DFT results

- ZrCuSi in Pnma, r2SCAN structure, axes b < a < c: LAK + Boltzmann transport with a constant mean free path (remark: the same calculation in r2SCAN missed its lab check) ordinary weak-field Hall coefficient at 295 K (negative if electron-like) (field along a) 3.42 ×10⁻¹⁰ m³/C, ordinary weak-field Hall coefficient at 295 K (negative if electron-like) (field along b) 4.09 ×10⁻¹⁰ m³/C, ordinary weak-field Hall coefficient at 295 K (negative if electron-like) (field along c) 1.25 ×10⁻¹⁰ m³/C, ordinary weak-field Hall coefficient at 295 K (negative if electron-like) (averaged over directions) 2.92 ×10⁻¹⁰ m³/C
- Ti2TlC in P63/mmc, r2SCAN structure: r2SCAN+SOC + Boltzmann transport with a constant relaxation time (remark: the same calculation in r2SCAN missed its lab check on Hall coefficients for a constant mean free path; so anisotropic that a polycrystal's value can lie far from the mean) ordinary weak-field Hall coefficient at 295 K (negative if electron-like) (field along a) 1.48 ×10⁻¹⁰ m³/C, ordinary weak-field Hall coefficient at 295 K (negative if electron-like) (field along c) 2.04 ×10⁻¹⁰ m³/C, ordinary weak-field Hall coefficient at 295 K (negative if electron-like) (averaged over directions) 1.67 ×10⁻¹⁰ m³/C
- PbPt2O4 in P-1, r2SCAN structure, axes a < b < c: PBEsol + Boltzmann transport with a constant relaxation time (remark: the same calculation in r2SCAN missed its lab check on Hall coefficients for a constant mean free path; so anisotropic that a polycrystal's value can lie far from the mean) ordinary weak-field Hall coefficient at 295 K (negative if electron-like) (averaged over directions) 0.181 ×10⁻¹⁰ m³/C
- Sc9Ni5Ge8 in Immm, r2SCAN structure, axes a < b < c: LAK + Boltzmann transport with a constant mean free path (remark: the same calculation in r2SCAN missed its lab check; a component's sign depends on the scattering that is assumed; may not be converged; so anisotropic that a polycrystal's value can lie far from the mean) ordinary weak-field Hall coefficient at 295 K (negative if electron-like) (field along a) 10.0 ×10⁻¹⁰ m³/C, ordinary weak-field Hall coefficient at 295 K (negative if electron-like) (field along b) -1.81 ×10⁻¹⁰ m³/C, ordinary weak-field Hall coefficient at 295 K (negative if electron-like) (field along c) 0.666 ×10⁻¹⁰ m³/C, ordinary weak-field Hall coefficient at 295 K (negative if electron-like) (averaged over directions) 2.96 ×10⁻¹⁰ m³/C
- YNiAl in P-62m, r2SCAN structure: PBEsol + Boltzmann transport with a constant relaxation time (remark: the same calculation in r2SCAN missed its lab check on Hall coefficients for a constant mean free path; a component's sign depends on the scattering that is assumed; so anisotropic that a polycrystal's value can lie far from the mean) ordinary weak-field Hall coefficient at 295 K (negative if electron-like) (field along a) 2.27 ×10⁻¹⁰ m³/C, ordinary weak-field Hall coefficient at 295 K (negative if electron-like) (field along c) 1.41 ×10⁻¹⁰ m³/C, ordinary weak-field Hall coefficient at 295 K (negative if electron-like) (averaged over directions) 1.98 ×10⁻¹⁰ m³/C
- TaBe3 in R-3m, r2SCAN structure: r2SCAN + Boltzmann transport with a constant relaxation time (remark: this method missed its lab check on Hall coefficients for a constant mean free path; the mean Hall coefficient's sign depends on the scattering that is assumed) ordinary weak-field Hall coefficient at 295 K (negative if electron-like) (field along a) 3.36 ×10⁻¹⁰ m³/C, ordinary weak-field Hall coefficient at 295 K (negative if electron-like) (field along c) -1.90 ×10⁻¹⁰ m³/C, ordinary weak-field Hall coefficient at 295 K (negative if electron-like) (averaged over directions) 1.61 ×10⁻¹⁰ m³/C
- ZrBi2 in Pnnm, r2SCAN structure, axes c < a < b: PBEsol + Boltzmann transport with a constant mean free path (remark: the same calculation in r2SCAN missed its lab check; without dispersion, so weakly bound layers or chains may lie too far apart; the mean Hall coefficient's sign depends on the scattering that is assumed; so anisotropic that a polycrystal's value can lie far from the mean) ordinary weak-field Hall coefficient at 295 K (negative if electron-like) (field along a) 36.1 ×10⁻¹⁰ m³/C, ordinary weak-field Hall coefficient at 295 K (negative if electron-like) (field along b) -4.02 ×10⁻¹⁰ m³/C, ordinary weak-field Hall coefficient at 295 K (negative if electron-like) (field along c) -15.3 ×10⁻¹⁰ m³/C, ordinary weak-field Hall coefficient at 295 K (negative if electron-like) (averaged over directions) 5.60 ×10⁻¹⁰ m³/C
- SnTaS2 in P63/mmc, r2SCAN structure: HSE06 + Boltzmann transport with a constant mean free path (remark: the same calculation in r2SCAN missed its lab check; may not be converged; so anisotropic that a polycrystal's value can lie far from the mean) ordinary weak-field Hall coefficient at 295 K (negative if electron-like) (field along a) 5.82 ×10⁻¹⁰ m³/C, ordinary weak-field Hall coefficient at 295 K (negative if electron-like) (field along c) 1.34 ×10⁻¹⁰ m³/C, ordinary weak-field Hall coefficient at 295 K (negative if electron-like) (averaged over directions) 4.33 ×10⁻¹⁰ m³/C